{"formula": "short-circuited WN/wz-ZnO/WN heterostructure (W-terminated electrodes, all layers (0001)-oriented)", "case": "8 cation planes thick, NiAs-type WN strained to fit the film, single domain", "xc": "r2SCAN+rVV10", "remark": "the same calculation in HSE06 missed its lab check; an interface reacted; carriers spilled into the film in r2SCAN+rVV10, so barriers and fields reflect a pinned band edge, not the interface", "Φn (P pointing away from the interface) [eV]": 0.22, "conduction-band offset from the electrode Fermi level (P toward the interface) [eV]": -1.34, "p-type SBH (polarization away from the interface) [eV]": 0.98, "Schottky barrier for holes ΦBp (P toward the contact) [eV]": 2.53}
{"formula": "shorted FeCAP made of (001)-oriented Pca21 Hf0.5Zr0.5O2 and (111)-oriented, titanium-terminated TiN electrodes", "case": "t = 8 cation planes, cation-ordered alloy, rock-salt TiN strained to lattice-match the film, sharp single-domain model, P measured from the cubic fluorite phase, Ru substituted for the electrode metal in its first plane at the top interface, P directed toward the top interface", "xc": "RPBE on r2SCAN+rVV10 geometries", "remark": "the same calculation in HSE06 missed its lab check", "Φn (P pointing away from the interface) [eV]": 1.00, "conduction-band offset from the electrode Fermi level (P toward the interface) [eV]": 2.47, "p-type SBH (polarization away from the interface) [eV]": 3.21, "Schottky barrier for holes ΦBp (P toward the contact) [eV]": 1.75}
{"formula": "short-circuited Cr(001)/PbTiO3(001)/Cr(001) capacitor with a tetragonal P4mm film", "case": "16 cation planes thick, ending in TiO2 below and PbO above, bcc Cr strained to fit the film, abrupt single-domain model, polarized toward the top interface", "xc": "HSE06 band edges on the r2SCAN+rVV10 line-up", "remark": "this method missed its lab check; carriers spilled into the film in r2SCAN+rVV10, so barriers and fields reflect a pinned band edge, not the interface", "Φn (P pointing away from the interface) [eV]": 0.85, "conduction-band offset from the electrode Fermi level (P toward the interface) [eV]": 0.33, "p-type SBH (polarization away from the interface) [eV]": 2.08, "Schottky barrier for holes ΦBp (P toward the contact) [eV]": 2.60}
{"formula": "(001)-oriented polar orthorhombic Hf0.5Zr0.5O2 (space group Pca2_1) between short-circuited (110)-oriented tungsten electrodes", "case": "t = 8 cation layers, cation-ordered, W (bcc) strained to lattice-match the film, abrupt monodomain model, P = 0 for cubic fluorite, upper interface with Sc on every outermost cation site and 1/2 V_O per site, P down (away from the upper interface)", "xc": "TASK on r2SCAN+rVV10 geometries", "remark": "the same calculation in HSE06 missed its lab check", "Φn (P pointing away from the interface) [eV]": 2.75, "conduction-band offset from the electrode Fermi level (P toward the interface) [eV]": 2.40, "p-type SBH (polarization away from the interface) [eV]": 2.60, "Schottky barrier for holes ΦBp (P toward the contact) [eV]": 2.95}
{"formula": "a shorted capacitor of polar (Pca21) Hf0.5Zr0.5O2 (001) between Si-ended CoSi2(001) electrodes", "case": "8 cation planes thick, ordered alloy, fluorite-type CoSi2 strained to fit the film, abrupt single-domain model, polarization counted from cubic fluorite, with 1/2 O added for each outermost cation at its top interface, polarized toward the top interface", "xc": "TASK on r2SCAN+rVV10 geometries", "remark": "the same calculation in HSE06 missed its lab check; the electrode is strained by up to 5.1%", "Φn (P pointing away from the interface) [eV]": 1.80, "conduction-band offset from the electrode Fermi level (P toward the interface) [eV]": 1.33, "p-type SBH (polarization away from the interface) [eV]": 3.52, "Schottky barrier for holes ΦBp (P toward the contact) [eV]": 3.99}
{"formula": "MFM capacitor of o-phase (Pca21) Hf0.5Zr0.5O2 (001) with its NbN(001) top and bottom electrodes shorted", "case": "8 cation layers, ordered alloy, rock-salt NbN strained to match the film, abrupt interfaces, single domain, polarization referenced to cubic fluorite", "xc": "LDA on r2SCAN+rVV10 geometries", "remark": "the same calculation in HSE06 missed its lab check; the electrode is strained by up to 6.6%; the film became distorted at an interface", "Φn (P pointing away from the interface) [eV]": 2.01, "conduction-band offset from the electrode Fermi level (P toward the interface) [eV]": 0.90, "p-type SBH (polarization away from the interface) [eV]": 1.97}
{"formula": "a shorted capacitor of wurtzite Al0.67Sc0.33N (0001) between Mo(110) electrodes", "case": "8 cation planes thick, ordered alloy with zigzag chains of the rarer cation, bcc Mo strained to fit the film, single domain, with Mg in place of all the outermost cations at its top interface, polarized away from the top interface", "xc": "r2SCAN+rVV10", "remark": "the same calculation in HSE06 missed its lab check", "Φn (P pointing away from the interface) [eV]": 1.67, "conduction-band offset from the electrode Fermi level (P toward the interface) [eV]": 1.32, "p-type SBH (polarization away from the interface) [eV]": 1.52, "Schottky barrier for holes ΦBp (P toward the contact) [eV]": 1.88}
{"formula": "a shorted capacitor of polar (Pca21) Hf0.5Zr0.5O2 (001) between O-ended RuO2(100) electrodes", "case": "8 cation planes thick, ordered alloy, rutile RuO2 strained to fit the film, abrupt single-domain model, polarization counted from cubic fluorite, with 1/2 O removed and 1/2 F added for each outermost cation at its top interface, polarized toward the top interface", "xc": "PBEsol on r2SCAN+rVV10 geometries", "remark": "the same calculation in HSE06 missed its lab check; an electrode reconstructed", "Φn (P pointing away from the interface) [eV]": 3.12, "conduction-band offset from the electrode Fermi level (P toward the interface) [eV]": 1.86, "p-type SBH (polarization away from the interface) [eV]": 0.91, "Schottky barrier for holes ΦBp (P toward the contact) [eV]": 2.16}
{"formula": "a shorted capacitor of polar (Pca21) Hf0.5Zr0.5O2 (001) between Mo(110) electrodes", "case": "8 cation planes thick, ordered alloy, bcc Mo strained to fit the film, abrupt single-domain model, polarization counted from cubic fluorite, with Pt in place of the metal of the electrode's first plane at its top interface, polarized away from the top interface", "xc": "PBEsol with a finer k-mesh on r2SCAN+rVV10 geometries", "remark": "the same calculation in HSE06 missed its lab check; an electrode reconstructed", "Φn (P pointing away from the interface) [eV]": 1.93, "conduction-band offset from the electrode Fermi level (P toward the interface) [eV]": 1.26, "p-type SBH (polarization away from the interface) [eV]": 2.07, "Schottky barrier for holes ΦBp (P toward the contact) [eV]": 2.74}
{"formula": "a shorted capacitor of polar (Pca21) HfO2 (111) between Ru(0001) electrodes", "case": "6 cation planes thick, hcp Ru strained to fit the film, abrupt single-domain model, polarization counted from cubic fluorite, with 1/2 O added for each outermost cation at its top interface, polarized toward the top interface", "xc": "PBEsol with a finer k-mesh on r2SCAN+rVV10 geometries", "remark": "the same calculation in HSE06 missed its lab check", "Φn (P pointing away from the interface) [eV]": 1.93, "conduction-band offset from the electrode Fermi level (P toward the interface) [eV]": 2.43, "p-type SBH (polarization away from the interface) [eV]": 2.50, "Schottky barrier for holes ΦBp (P toward the contact) [eV]": 1.99}
{"formula": "a shorted capacitor of tetragonal (P4mm) BaTiO3 (001) on SrO-ended SrRuO3(001) and under SrO-ended SrMoO3(001)", "case": "17 cation planes thick, ending in TiO2, cubic perovskite SrRuO3 and cubic perovskite SrMoO3 strained to fit the film, abrupt single-domain model, polarized away from the top interface", "xc": "HSE06 band edges on the r2SCAN+rVV10 line-up", "remark": "this method missed its lab check; sensitive to the k-mesh; sensitive to spin; a band edge is near the Fermi level in r2SCAN+rVV10, so carriers may spill into the film", "Φn (P pointing away from the interface) [eV]": 0.75, "conduction-band offset from the electrode Fermi level (P toward the interface) [eV]": 0.55, "p-type SBH (polarization away from the interface) [eV]": 2.58, "Schottky barrier for holes ΦBp (P toward the contact) [eV]": 2.78}
{"formula": "(001)-oriented polar orthorhombic Hf0.5Zr0.5O2 (space group Pca2_1) between short-circuited (111)-oriented palladium electrodes", "case": "monodomain ordered-alloy ferroelectric 8 cation layers thick, fcc Pd constrained to its in-plane lattice, abrupt interfaces, polarization with respect to Fm-3m fluorite", "xc": "TASK on r2SCAN+rVV10 geometries", "remark": "the same calculation in HSE06 missed its lab check; the electrode is strained by up to 5.4%", "Φn (P pointing away from the interface) [eV]": 2.77, "conduction-band offset from the electrode Fermi level (P toward the interface) [eV]": 3.47, "p-type SBH (polarization away from the interface) [eV]": 2.57, "Schottky barrier for holes ΦBp (P toward the contact) [eV]": 1.87}
{"formula": "short-circuited IrAl(001)/Zn0.67Mg0.33O(0001)/IrAl(001) capacitor with a wurtzite film and Ir-terminated electrodes", "case": "8 cation layers, cation-ordered alloy with the minority species in zigzag chains, CsCl-structured IrAl strained into lattice match with the film, sharp-interface monodomain model", "xc": "LDA on r2SCAN+rVV10 geometries", "remark": "the same calculation in HSE06 missed its lab check; the electrode is strained by up to 6.2%; a band edge is near the Fermi level in r2SCAN+rVV10, so carriers may spill into the film", "Φn (P pointing away from the interface) [eV]": -0.26, "conduction-band offset from the electrode Fermi level (P toward the interface) [eV]": 0.46, "p-type SBH (polarization away from the interface) [eV]": 1.91, "Schottky barrier for holes ΦBp (P toward the contact) [eV]": 1.19}
{"formula": "a shorted capacitor of tetragonal (P4mm) PbTiO3 (001) between Cu(001) electrodes", "case": "16 cation planes thick, ending in TiO2 below and PbO above, fcc Cu strained to fit the film, abrupt single-domain model, polarized toward the top interface", "xc": "PBEsol on r2SCAN+rVV10 geometries", "remark": "the same calculation in HSE06 missed its lab check; the electrode is strained by up to 8.7%; a band edge is near the Fermi level in r2SCAN+rVV10, so carriers may spill into the film", "Φn (P pointing away from the interface) [eV]": 0.82, "conduction-band offset from the electrode Fermi level (P toward the interface) [eV]": 0.14, "p-type SBH (polarization away from the interface) [eV]": 0.85, "Schottky barrier for holes ΦBp (P toward the contact) [eV]": 1.53}
{"formula": "(001)-oriented ferroelectric KNbO3 film (P4mm) sandwiched between short-circuited nickel-terminated NiAl(001) electrodes", "case": "16 cation planes, NbO2/KO terminated (bottom/top), CsCl-type NiAl electrodes strained to the film, abrupt monodomain model, P pointing toward the top interface", "xc": "LDA on r2SCAN+rVV10 geometries", "remark": "the same calculation in HSE06 missed its lab check; sensitive to the k-mesh; carriers spilled into the film in r2SCAN+rVV10, so barriers and fields reflect a pinned band edge, not the interface", "Φn (P pointing away from the interface) [eV]": -0.14, "conduction-band offset from the electrode Fermi level (P toward the interface) [eV]": -0.25, "p-type SBH (polarization away from the interface) [eV]": 1.67, "Schottky barrier for holes ΦBp (P toward the contact) [eV]": 1.77}
{"formula": "short-circuited RuAl(001)/Zn0.67Mg0.33O(0001)/RuAl(001) capacitor with a wurtzite film and Al-terminated electrodes", "case": "8 cation layers, cation-ordered alloy with the minority species in zigzag chains, CsCl-structured RuAl strained into lattice match with the film, sharp-interface monodomain model", "xc": "PBEsol with a finer k-mesh on r2SCAN+rVV10 geometries", "remark": "the same calculation in HSE06 missed its lab check; the electrode is strained by up to 5.9%; sensitive to the k-mesh; carriers spilled into the film in r2SCAN+rVV10, so barriers and fields reflect a pinned band edge, not the interface", "Φn (P pointing away from the interface) [eV]": -0.47, "conduction-band offset from the electrode Fermi level (P toward the interface) [eV]": -0.81, "p-type SBH (polarization away from the interface) [eV]": 2.10, "Schottky barrier for holes ΦBp (P toward the contact) [eV]": 2.44}
{"formula": "short-circuited TiC(111)/Ga0.67Sc0.33N(0001)/TiC(111) capacitor with a wurtzite film and C-terminated electrodes", "case": "8-cation-layer film, minority cations ordered in zigzag chains, rocksalt TiC electrodes strained to the film lattice, monodomain", "xc": "PBEsol on r2SCAN+rVV10 geometries", "remark": "the same calculation in HSE06 missed its lab check; the electrode is strained by up to 6.3%; an electrode reconstructed; an interface reacted", "Φn (P pointing away from the interface) [eV]": 1.23, "conduction-band offset from the electrode Fermi level (P toward the interface) [eV]": 1.36, "p-type SBH (polarization away from the interface) [eV]": 1.82, "Schottky barrier for holes ΦBp (P toward the contact) [eV]": 1.69}
{"formula": "a shorted capacitor of wurtzite Al0.67Sc0.33N (0001) between Pt(111) electrodes", "case": "8 cation planes thick, ordered alloy with zigzag chains of the rarer cation, fcc Pt strained to fit the film, abrupt single-domain model, with Nb in place of the metal of the electrode's first plane at its top interface, polarized away from the top interface", "xc": "TASK on r2SCAN+rVV10 geometries", "remark": "the same calculation in HSE06 missed its lab check; an electrode reconstructed", "Φn (P pointing away from the interface) [eV]": 1.13, "conduction-band offset from the electrode Fermi level (P toward the interface) [eV]": 2.77, "p-type SBH (polarization away from the interface) [eV]": 2.92, "Schottky barrier for holes ΦBp (P toward the contact) [eV]": 1.28}
{"formula": "short-circuited IrO2(100)/Hf0.5Zr0.5O2(001)/IrO2(100) capacitor with O-terminated electrodes and monoclinic P21/c Hf0.5Zr0.5O2", "case": "8 cation planes thick, ordered alloy, clamped to the polar phase's lattice, twofold axis a along the polar phase's long axis, rutile IrO2 strained to fit the film, abrupt single-domain model", "xc": "RPBE on r2SCAN+rVV10 geometries", "remark": "the same calculation in HSE06 missed its lab check", "electron barrier height averaged over both interfaces [eV]": 2.16, "mean Schottky barrier for holes at the two interfaces [eV]": 1.76}